According to r²SCAN ΔSCF on r²SCAN+rVV10 geometries, a C atom (in a molecule with no bond to the surface; bonded to 2 H and 2 C; one of 2 alike) of intact adsorbed 3-hexyne on SiO2(101) (α-cristobalite, single SiOH: 4.9 nm⁻²) (0.61 nm⁻² coverage) (remark: its lab check passed, but had no case like this) has an EB(C 1s) (adsorbate-free surface E_vac = 0, calibrated to one experimental line) of 290.97 eV.